Calculated properties

- URu₂Zn (space group P4/mmm): DFT-PBEsol D_calc 13.63 g/cm3, energy above the convex hull of competing phases -95 meV atom⁻¹, density of states at the Fermi energy 0.57 per eV per atom
- SrBi₂O₆ (space group P3̄1m): DFT-r2SCAN D_calc 6.91 g/cm3, energy above the convex hull of competing phases 22 meV atom⁻¹, cohesive energy 4.06 eV/atom
- Mg2NiScPO3 (space group P4/nmm): DFT-r2SCAN D_calc 3.62 g/cm3, energy above the convex hull of competing phases 475 meV atom⁻¹, cohesive energy 5.07 eV/atom, density of states at the Fermi energy 0.19 per eV per atom
- KCu₃O₄ (space group Cmmm): DFT-r2SCAN D_calc 4.18 g/cm3, energy above the convex hull of competing phases 63 meV atom⁻¹, cohesive energy 3.89 eV/atom, density of states at the Fermi energy 0.02 per eV per atom
- Ag2HgSiSe3S (space group Pmn21): r2SCAN+rVV10 D_calc 6.08 g/cm3, energy above the convex hull of competing phases 30 meV atom⁻¹, cohesive energy 3.22 eV/atom
- PrIrI (space group P3̄m1): r2SCAN+rVV10 D_calc 8.17 g/cm3, energy above the convex hull of competing phases -24 meV atom⁻¹, density of states at the Fermi energy 0.29 per eV per atom
- Bi₄Te₅S (space group Cm): r2SCAN+rVV10 D_calc 7.41 g/cm3, energy above the convex hull of competing phases 30 meV atom⁻¹, cohesive energy 2.83 eV/atom
- Cu2SiSe2S (space group Cmc21): r2SCAN+rVV10 D_calc 4.97 g/cm3, energy above the convex hull of competing phases 30 meV atom⁻¹, cohesive energy 3.99 eV/atom
- Ni2BiTe (space group P-6m2): DFT-PBEsol D_calc 10.33 g/cm3, energy above the convex hull of competing phases 0 meV atom⁻¹, density of states at the Fermi energy 0.68 per eV per atom
- BaInAlTe4 (space group I222): DFT-r2SCAN D_calc 5.02 g/cm3, energy above the convex hull of competing phases 15 meV atom⁻¹, cohesive energy 3.46 eV/atom
- Mg2ZrCu (space group P4/mmm): DFT-r2SCAN D_calc 4.48 g/cm3, energy above the convex hull of competing phases 108 meV atom⁻¹, cohesive energy 3.24 eV/atom, density of states at the Fermi energy 0.62 per eV per atom
- Rb₂₄Pb₇SbF₄₈ (space group P1): DFT-r2SCAN D_calc 4.64 g/cm3, energy above the convex hull of competing phases 55 meV atom⁻¹, cohesive energy 3.73 eV/atom
- LaGeSe₃ (space group P2₁/c): r2SCAN+rVV10 D_calc 5.60 g/cm3, energy above the convex hull of competing phases 1 meV atom⁻¹, cohesive energy 4.61 eV/atom
- stannite-type Cu₂FeGeSe₄: DFT-r2SCAN D_calc 5.48 g/cm3, energy above the convex hull of competing phases 13 meV atom⁻¹, cohesive energy 3.63 eV/atom; vs experimental value: density = 5.47 g/cm³ (tetragonal, calculated from X-ray cell)
- GdRhTe (space group F4̄3m): DFT-r2SCAN D_calc 9.19 g/cm3, energy above the convex hull of competing phases -40 meV atom⁻¹, cohesive energy 5.12 eV/atom
- HoNiSb₂ (space group P4/nmm): DFT-PBEsol D_calc 9.18 g/cm3, energy above the convex hull of competing phases 15 meV atom⁻¹, density of states at the Fermi energy 0.60 per eV per atom
- BaPd2Zn2 (space group Fddd): DFT-r2SCAN D_calc 7.13 g/cm3, energy above the convex hull of competing phases 34 meV atom⁻¹, cohesive energy 3.19 eV/atom, density of states at the Fermi energy 0.39 per eV per atom
- Lu₂GeTe (space group R3̄m): r2SCAN+rVV10 D_calc 8.95 g/cm3, energy above the convex hull of competing phases -42 meV atom⁻¹, cohesive energy 5.21 eV/atom, density of states at the Fermi energy 0.11 per eV per atom
- Sr₃AlO₄F (space group I4/mcm): DFT-r2SCAN D_calc 4.86 g/cm3, energy above the convex hull of competing phases -20 meV atom⁻¹, cohesive energy 5.71 eV/atom
- Sb5Se8 (space group F-43m): r2SCAN+rVV10 D_calc 5.10 g/cm3, energy above the convex hull of competing phases 93 meV atom⁻¹, cohesive energy 2.92 eV/atom, density of states at the Fermi energy 0.43 per eV per atom
- zinc-blende cobalt(II) oxide (space group F4̄3m): DFT-r2SCAN D_calc 5.46 g/cm3, energy above the convex hull of competing phases 75 meV atom⁻¹, cohesive energy 4.90 eV/atom; vs experimental value: CoO (Fm-3m): density = 6.44 g/cm³ (single crystal, 298 K), cohesive energy = 911.8 kJ/mol (298.15 K, atomisation enthalpy at 298 K)
- SrMgSi (space group Pnma): DFT-r2SCAN D_calc 3.07 g/cm3, energy above the convex hull of competing phases 13 meV atom⁻¹, cohesive energy 3.19 eV/atom
- Li₃Zn₂SbO₆ (space group C2/m): DFT-r2SCAN D_calc 5.32 g/cm3, energy above the convex hull of competing phases 13 meV atom⁻¹, cohesive energy 4.15 eV/atom
- full-Heusler MgPd₂Sb: DFT-r2SCAN D_calc 8.72 g/cm3, energy above the convex hull of competing phases 31 meV atom⁻¹, cohesive energy 3.71 eV/atom, density of states at the Fermi energy 0.30 per eV per atom